DFT results

Task: estimate the r²SCAN+U+rVV10 result for KMoOCl$_4$ (space group P4, #75).
Answer: density 2.75 g/cm³ and signed distance to the hull of all other phases (positive above) 27 meV/atom

Q: What does r²SCAN linear response give for Mn$_4$P$_2$Se (space group I$\bar{4}$m2, #119)?
A: The paramagnetic Curie temperature θ$_p$ from linear-response theory is -2307 K.

Task: estimate the r²SCAN+rVV10 result for U2PN (space group P63/mmc).
Answer: density 11.81 g/cm³, signed distance to the hull of all other phases (positive above) 238 meV/atom, atomization energy per atom 6.27 eV/atom and electronic density of states at the Fermi level N(E$_F$) 0.58 per eV per atom

Task: estimate the PBE result for LiHgOCl (space group Pmma, #51).
Answer: formation energy from the elements -1.10 eV/atom

Task: estimate the r2SCAN result for ZnMn$_4$S$_5$ (space group Imm2, #44).
Answer: formation energy from the elements -1.08 eV/atom

Q: What does r2SCAN give for Mn$_2$NiCu (space group Fm$\bar{3}$m, #225)?
A: The total magnetic moment per atom is 2.16 μB/atom.

Q: What does r2SCAN give for LaAl$_3$ (lanthanum trialuminide) (space group Pm$\bar{3}$m, #221)?
A: The shear modulus G is 52 GPa and the modulus of elasticity is 124 GPa.

Task: estimate the DD-r²SCANH with spin-orbit coupling result for La$_4$N$_2$S$_3$ (space group Pnnm, #58).
Answer: calculated band gap 2.27 eV

Task: estimate the r2SCAN result for Hf$_3$PtN (space group P4/nmm, #129).
Answer: volume 16.4 Å^3/atom

Task: estimate the r2SCAN result for Li$_2$Mn$_5$Ga$_5$ (space group P4/mmm, #123).
Answer: total magnetic moment per atom 0.33 μB/atom

Task: estimate the r2SCAN result for LiScAs$_2$O$_7$ (space group C2, #5).
Answer: formation energy from the elements -2.13 eV/atom

Task: estimate the r²SCAN+rVV10 result for Sr2NbMoO6 (space group I4/m).
Answer: density 5.94 g/cm³, signed distance to the hull of all other phases (positive above) 2 meV/atom and atomization energy per atom 6.35 eV/atom

Q: What does PBE give for Cs5GdS4 (space group P42/nmc)?
A: The formation energy from the elements is -1.27 eV/atom.

Q: What does r2SCAN give for Li5CN3 (space group Cm)?
A: The total magnetic moment per atom is 0.00 μB/atom.

Task: estimate the PBE result for BaNiGe (space group Pnma, #62).
Answer: total magnetic moment per atom 0.00 μB/atom

Q: What does r2SCAN give for MgWO$_2$(O$_2$)$_2$ (space group C2, #5)?
A: The formation energy from the elements is -1.61 eV/atom.